Calculated properties

Sr6Mg3ZnCu2 (space group Cmmm); r²SCAN; formation enthalpy 0.00 eV/atom